{"formula": "N2 Te3 Y4", "sg": "C2/m, No. 12", "xc": "r2SCAN meta-GGA", "r2SCAN gap without the coupling [eV]": 0.80}